DFT results

With DFT (PBEsol), we obtain for LuSb2O4Cl in No. 123 (ε_biax = +2.4% in the (100) plane, all other strains zero) a strain energy E_s of 9.341 meV/atom and an average in-plane normal stress (+ tensile, − compressive) of 3.919 GPa.
With Stillinger-Weber (force field), we obtain for wurtzite CdS in P63mc (-1.5% uniaxial strain along [1-100]) a strain energy E_s of 1.853 meV/atom and a longitudinal stress in uniaxial tension (+) or compression (−) of -1.595 GPa.
Calculations on A-lanthana (uniaxially strained by +0.75% along [1-100]) with PET-MAD-S 1.6+D3(BJ) (machine-learned potential) yield a strain energy E_s of 0.216 meV/atom and a longitudinal stress in uniaxial tension (+) or compression (−) of 0.545 GPa.
Calculations on FeSi2 in P4/mmm (+2% uniaxial strain along [001], other dimensions held) with PET-OMat-S (machine-learned potential) yield a strain energy E_s of 6.896 meV/atom and a longitudinal stress in uniaxial tension (+) or compression (−) of 8.591 GPa.
With rVV10, we obtain for Sn4TiS4Se6 in No. 156 (+1.5% isotropic strain within the (0001) plane) a strain energy E_s of 3.910 meV/atom and an average in-plane normal stress (+ tensile, − compressive) of 1.635 GPa.
Calculations on ordered BeMgSe1.5Te0.5 in No. 160 (uniaxially strained by -2% along [1-100]) with MACE-MPA-0 (machine-learned potential) yield a strain energy E_s of 1.658 meV/atom and a longitudinal stress in uniaxial tension (+) or compression (−) of -1.131 GPa.
With PET-OMat-S+D3(BJ) (machine-learned potential), we obtain for ordered AlP0.5Sb0.5 in No. 26 (+0.5% isotropic strain within the (001) plane) a strain energy E_s of 0.571 meV/atom and an average in-plane normal stress (+ tensile, − compressive) of 0.744 GPa.
With CHGNet 0.3.0 (machine-learned potential), we obtain for Ti6O in No. 162 (uniaxially strained by +1% along [11-20]) a strain energy E_s of 0.238 meV/atom and a longitudinal stress in uniaxial tension (+) or compression (−) of 0.293 GPa.
Calculations on HfTa2WO10 in No. 99 (applied [110]–[001] shear of +1.8%) with CHGNet 0.3.0 (machine-learned potential) yield a strain energy E_s of 0.459 meV/atom and a τ of 0.528 GPa.
With r2SCAN+D3(BJ), we obtain for Hf5S3Se5Te2 in P3m1 (+4.5% biaxial strain in the (0001) plane) a strain energy E_s of 40.08 meV/atom and an average in-plane normal stress (+ tensile, − compressive) of 5.291 GPa.
Calculations on GaBP2 in No. 160 (ε_biax = +3% in the (0001) plane, all other strains zero) with DFT (r2SCAN) yield a strain energy E_s of 22.41 meV/atom and an average in-plane normal stress (+ tensile, − compressive) of 7.123 GPa.
Calculations on WAlO4 in No. 12 (-0.5% isotropic strain within the (010) plane) with PET-OMat-S+D3(BJ) (machine-learned potential) (remark: doubtful) yield a strain energy E_s of 0.666 meV/atom and an average in-plane normal stress (+ tensile, − compressive) of -1.983 GPa.